We ran r²SCAN on SrRhH$_{2}$ (P4/mmm, tetragonal) and found that its ρ$_{ph}$(300 K) along the most conductive axis is 3.00 uOhm cm.